vapor-phase SiH<sub>2</sub> insertion into a bond of SiCl(CH<sub>3</sub>)<sub>3</sub> producing CH<sub>3</sub>Si(CH<sub>3</sub>)<sub>2</sub>SiH<sub>2</sub>Cl | transition-state theory with Eckart tunneling on PBE0-D3(BJ)//ωB97X-D3(BJ) (remark: the same calculation in ωB97M-V missed its lab check on rates; overstated, as the saddle lies below the reactants; may be far slower at low pressure) | log10 of the rate constant in cm³ molecule⁻¹ s⁻¹ (100 °C, high-pressure limit) -10.6 | log10 of the rate constant in cm³ molecule⁻¹ s⁻¹ (200 °C, high-pressure limit) -11.3 | log10 of the rate constant in cm³ molecule⁻¹ s⁻¹ (300 °C, high-pressure limit) -11.8 | log10 of the rate constant in cm³ molecule⁻¹ s⁻¹ (400 °C, high-pressure limit) -12.1
H<sub>2</sub>O adsorbed on the Pt(111) surface | rev-vdW-DF2 | zero-point energy change on adsorption 0.07 eV | net Bader charge on the adsorbate 0.10 e | work function change on adsorption (one adsorbate per 1.29 nm²) -0.44 eV | highest harmonic wavenumber of the adsorbate 3655 cm-1
gas-phase abstraction Cu(iPr-amd) + Cl → Cu(CH3CH(CH2)NC(CH3)NCH(CH3)CH3) + HCl, iPr-amd: N,N'-diisopropylacetamidinate | r²SCAN-D4//ωB97X-D3(BJ) (remark: the same calculation in ωB97M-V missed its lab check on transition metals' reaction enthalpies) | reaction enthalpy at 298 K -84.5 kJ/mol
diamond cubic silicon (space group #227), defect pair of interstitial hydrogen and a substitutional antimony dopant (H<sub>i</sub>–Sb<sub>Si</sub>), total magnetic moment 0 μB for q = +2 and 1 μB for q = +1 | HSE06 + one-dimensional multiphonon theory (remark: one charge is never the lowest (negative U); the pair isn't bound at some charges; from an extrapolated curve; other routes probably dominate; such values missed their lab check badly, and real capture can be far faster) | direct multiphonon capture cross-section at 300 K (electron capture at charge +2) 2.6e-18 cm² | direct multiphonon capture cross-section at 150 K (electron capture at charge +2) 5.3e-20 cm² | direct multiphonon capture cross-section at 450 K (electron capture at charge +2) 3.6e-17 cm² | direct multiphonon capture coefficient at 300 K (electron capture at charge +2) 5.3e-11 cm³/s | activation energy of the capture cross-section near 300 K (electron capture at charge +2) 0.17 eV
Mo<sub>3</sub>Al (space group #223), off-center H on the Al site | RPBE (remark: not checked against measurements) | formation energy relative to that of H's most stable site (extreme Mo-rich limit, where a native defect costs no energy) 1.16 eV | formation energy relative to that of H's most stable site (extreme Al-rich limit, where a native defect costs no energy) 3.05 eV | formation energy relative to that of H's most stable site (chemical potentials midway between their two extremes) 2.10 eV
WCl<sub>3</sub>⁻ formation by electron attachment to gas-phase WFCl<sub>3</sub> with loss of a neutral fluorine atom | CCSD(T)//ωB97X-D3(BJ) (remark: not checked against measurements) | thermochemical threshold energy at 0 K 3.15 eV
amorphous Ga<sub>2</sub>O<sub>3</sub> (a-Ga<sub>2</sub>O<sub>3</sub>), O vacancy holding one H (charge 0; as H on metal; the missing O was bonded to 3 Ga; nearest metals Ga at 1.7 Å, Ga at 1.9 Å, Ga at 2.1 Å, Ga at 2.8 Å and Ga at 3.1 Å) | LAK on r²SCAN geometries (remark: not checked against measurements; a learned potential made the glass; this form is never the stable one in HSE06) | standard deviation of the whole ESR pattern from In, Ga and H hyperfine splittings 111.7 mT | standard deviation of the whole ESR pattern from In, Ga and H hyperfine splittings (without the nucleus that adds most) 48.6 mT | participation ratio of the spin (as a share of a cell of about 180 atoms) 0.041
second transition state in the aqueous oxidation of the Si-H bond of Si(SiH3)F2-H (a cluster model of silicon) by HO2⁻, 3 further explicit waters, etchant at 1 mol/L, multistep oxidation; at this point: H-O forms, Si-H breaks, O-O breaks and H transfer | ωB97M-V/SMD//B3LYP-D4 (remark: probably too high, as this functional overestimates saddles with a long O-O bond) | Si-H Wiberg bond order (bond to the leaving group) 0.49 | intrinsic atomic orbital charge on the central Si 1.45 e | intrinsic atomic orbital charge on the leaving H -0.15 e